Calculated properties

Q: What does HSE06 give for a single Y atom adsorbed on a suspended 2H-MoS2 monolayer (remark: the same atoms are lower as another defect; such sites, shapes and spins missed their lab check)?
A: The shortest Y–S interatomic distance at charge -1 is 2.41 Å, the height of yttrium above the surface atomic plane of the 2D layer (charge state -1) is 1.42 Å and the atomic charge of Y by Bader partitioning, total charge -1 is 1.67 e.